First-principles data

InGaZnO<sub>4</sub> (P2/m, no. 10), interstitial Zn, ordered cation sublattice, most stable configuration taken separately for each charge state; DFT-r2SCAN (remark: the same atoms are lower as another defect; not checked against measurements); lowest principal value of the elastic dipole (positive if it expands the crystal) (charge +2, Fermi level at the valence band top): 9.1 eV; middle principal value of the elastic dipole (positive if it expands the crystal) (charge +2, Fermi level at the valence band top): 15.6 eV; highest principal value of the elastic dipole (positive if it expands the crystal) (charge +2, Fermi level at the valence band top): 33.6 eV